Computed values

We ran hybrid DFT (HSE06) on the (11-20) surface of Ti4InSnC2 (P-6m2) (6.2 Å film) (remark: doubtful: it includes the strain energy of another functional's geometry) and found that its surface formation energy is 2.3 J m⁻².